Computed values

crystal, space group, case, functional, remark, result
Li2PbHgTe4, I-42m, interstitial Cu, r2SCAN+rVV10, with one Li atom pushed out of its site, volume that one added Cu atom takes up 5.7 Å³
Hf2HS, "P4/nmm, No. 129", -, r2SCAN+rVV10, -, density 10.78 g/cm³; cohesive energy 5.71 eV/atom; states at Fermi level 0.166 per eV per atom
Ni3P(111), "Pnma, No. 62", without spin polarization, r2SCAN+rVV10, -, work function 4.73 eV
AlBi3O6, "P2_1, No. 4", -, r2SCANh, -, magnetic moment 0.00 μB per atom
Cu8Bi22YGdO48, "C2, No. 5", -, r2SCAN+U, -, bulk modulus 61 GPa
WTeO5, "P2_1, No. 4", -, r2SCAN+rVV10, -, bulk modulus 37 GPa
BiSc5Te4, Immm, interstitial H, r2SCAN+rVV10, -, binding energy of one added H atom 0.15 eV; volume that one added H atom takes up 5.6 Å³; change of the cell's net moment with one H atom added 1.97 μB
AlCuMgLi, "Cm, No. 8", -, "RPA on RPBE's orbitals, for r2SCAN's lowest face", -, surface energy by the RPA 0.81 J/m²